First-principles data

formula, space group, system, method, remark, result
zinc-blende InP, F-43m, "Ga on P's site, charge -1, spin 1/2, about C1 symmetry, nucleus: Ga with 4 In at 2.52 to 2.68 Å, part of the defect and with the most spin", r2SCAN on HSE06 geometries, -, spin-up minus spin-down electron count in the atom's Voronoi cell 0.293 electrons
4H-SiC, P63mc, "Ge on Si's site next to Ti on Si's site, on the hexagonal site of Si and the quasi-cubic site of Si, net spin 0 μB at charge 0 and 1 μB at charge -1", HISS, the pair isn't bound at some charges; such values missed their lab check, emission bandwidth at 0 K for hole capture by a center of charge -1 0.44 eV
InAs(110) surface without adsorbates, -, "reaction P2(g) → P2* (adsorption of a growth species), lateral cell area of 1.57 nm²", RPBE//r2SCAN+rVV10, not checked against measurements, E_ads (negative for exothermic adsorption) -0.29 eV
gaseous SbCl3(OMe2), -, name: trichloro(dimethyl ether)antimony, binary-encounter-Bethe (BEB) theory on Hartree-Fock orbitals with an ωB97M-V threshold, not checked against measurements, total electron-impact ionization cross section at 10 eV 0.00984 Å²; total electron-impact ionization cross section at 12 eV 0.356 Å²; total electron-impact ionization cross section at 15 eV 2.36 Å²; total electron-impact ionization cross section at 20 eV 6.95 Å²; total electron-impact ionization cross section at 30 eV 13.5 Å²; total electron-impact ionization cross section at 50 eV 18.9 Å²
alpha-quartz SiO2, P3221, "F on O's site next to S on O's site, net spin 1 μB at charge 0 and 0 μB at charge -1, in a metastable form at charge 0", DD-r2SCAN, it has rearranged away from the named sites; one charge is never the lowest (negative U), offset ΔQ of the potential energy curve minima for charge states 0 and -1 9.66 amu^½ Å; ΔR_max between charge states 0 and -1 0.76 angstrom
zinc-blende ZnS, F-43m, "vanadium (V, which isn't a vacancy) on Zn's site, net spin 2 μB at charge +1 and 3 μB at charge 0", DD-r2SCAN, "such barriers missed their lab check, and real ones can be far lower", "Marcus barrier for electron capture in charge state +1 1.10 eV; hole capture barrier E_b (classical, CCD, initial charge state q = 0) 1.00 eV; Marcus activation energy for hole capture by the defect in charge state 0 0.92 eV"
Sn-doped polar orthorhombic Hf0.5Zr0.5O2 (Pca2₁) with Sn on 6.25% of cation sites, -, "film orientation (111), biaxial strain -2%, alloy model: one Hf15Zr15Sn2O64 SQS, domain state: single, tensor axes: 1 = long axis, 3 = P direction from the fluorite reference", PBEsol, not checked against measurements, stiffness tensor element c44 89 GPa; stiffness tensor element c55 94 GPa; stiffness tensor element c66 134 GPa
Mo_5 adsorbed on pristine β-Si3N4(0001), -, "most stable cluster geometry obtained, surface reaction not included", r2SCAN+rVV10, "this method missed its lab check; includes a change of depth between the clusters; the surface is metastable, as it has a lower form; the flat form isn't level", "E_frag (3 + 2 atoms, fragments adsorbed) -1.16 eV"
rutile GeO2, P42/mnm, "Sc on Ge's site, charge 0, spin 1/2, about Cs symmetry, nucleus: O with 3 Ge at 1.87 to 1.92 Å, 2.55 Å from the atom with the most spin, mean of 2 alike", HSE06, -, oxygen-17 hyperfine interaction tensor eigenvalue closest to zero 2.86 MHz; principal component of A(¹⁷O) with the second-largest magnitude 3.27 MHz; ¹⁷O principal hyperfine coupling constant (largest in magnitude) -16.2 MHz; core spin-polarisation contribution to A_iso(¹⁷O) 5.01 MHz
Os monomer on Rh(110), -, -, PBEsol, functionals disagree on its spin, "d_TS(ad–Rh), shortest, lowest-barrier hop 2.31 angstrom; height above the topmost atom of the clean surface at the saddle point of the lowest-barrier hop 0.86 angstrom; atoms-in-molecules (AIM) charge at the saddle point of the minimum-barrier hop 0.06 e; magnitude of the adatom's Hirshfeld spin moment at the transition state of the lowest-barrier hop 0.00 μ_B"
vitreous Al2SiO5, -, "reaction Al-O + H2 → Al-H + H-O of one molecule with one Al-O bond, for one representative 1.76 Å Al–O bond, attacked Al coordinated by 4 O, leaving O by 3 Al, at 114° and 128° to the breaking bond", transition-state theory on r2SCAN+rVV10, "not checked against measurements; a learned potential made the glass; rough, as the saddle's unstable mode wasn't resolved; the attacked bond doesn't fully break; a higher saddle may lie on the way; no tunnelling or back reaction", "log10 prefactor (s⁻¹, incl. ZPE term, 25 °C) 11.3; log10 prefactor (s⁻¹, incl. ZPE term, 400 °C) 11.5; log10 prefactor (s⁻¹, incl. ZPE term, 900 °C) 11.5"
In-Ga-O in the amorphous phase (In:Ga at. ratio 2:1), -, "O atom (bonded to 1 In and 2 Ga; 2.70 Å from the defect) at an O vacancy holding two H (charge 0; as two H on metals; the missing O was bonded to 2 In and 2 Ga; nearest metals In at 1.9 Å, Ga at 2.1 Å, In at 2.1 Å, Ga at 2.9 Å and Ga at 3.4 Å)", r2SCAN, such values missed their lab check; a learned potential made the glass; includes a lasting rearrangement of the glass, NQCC C_Q for ¹⁷O -4.59 MHz; asymmetry η_Q of the quadrupole coupling tensor 0.89